DFT results

AgPdY2 (P4/mmm, no. 123); PET-MAD-S 1.6 (machine-learned potential); shear modulus (Hill average) 27.84 GPa; Young's modulus (Hill average) 73.86 GPa; elastic constant C11 108.3 GPa; elastic constant C12 53.84 GPa; elastic constant C13 52.50 GPa; elastic constant C33 104.8 GPa
Pt5Pd3Cr2 (Pm, no. 6); r²SCAN (remark: not the ground state); density of states within about 0.4 eV of the Fermi level 1.137 states/eV per atom; spin polarisation near the Fermi level 39.18 %; shear modulus (Hill average) 63.48 GPa; Young's modulus (Hill average) 172.8 GPa; largest spin moment on one atom 3.327 μB; energy of mixing from CrPd4 and CrPt4 in the I4/m structure -17.96 meV/atom
chalcopyrite copper aluminum disulfide, substitutional vanadium on the copper site, 1 of 10 replaced; r²SCAN; substitution energy 1.0 eV
Hf5Zr2N2 (C2/m), (010) surface, 4.4 Å film; GGA-PBEsol; work function 3.5 eV
strontium hexafluorotitanate (Fm-3m, no. 225), (110) facet, film 9.1 angstroms in thickness; HSE06; electron affinity 4.2 eV
Al2Ir2Fe2TiZr (P-4m2, no. 115), Ir_{Al}^{0} (site 1 of 2), pure-element reservoirs, 32-atom supercell; SevenNet-0 (machine-learned potential); formation energy 1.2 eV
SnCaSr2Te4 (P2/m, no. 10), Pb_{Sn}, 1 of 4 replaced; vdW-DF (remark: doubtful: it includes the strain energy of another functional's geometry); substitution energy -0.4 eV
Sn3HfS5Se3 (Cm, no. 8), I_{Se} (site 2 of 3), 1 of 6 replaced; r2SCAN+rVV10+SOC (remark: doubtful: it includes the strain energy of another functional's geometry); substitution energy 0.0 eV